Calculations on C_O with an additional H near the a-SiO2/a-InGaZnO4 interface, model 2 (3.4 Å into the amorphous InGaZnO4 from interface 2) with HISS (remark: one site in one model; the glass itself may hold the carrier; the passivant doesn't stay bonded at the defect; includes a wider rearrangement of the stack; an unsure charge correction; the same calculation in HSE06 missed its lab check) yield a thermodynamic charge-state transition energy (+7/-1) measured from the valence band top of amorphous InGaZnO4 of 2.99 eV.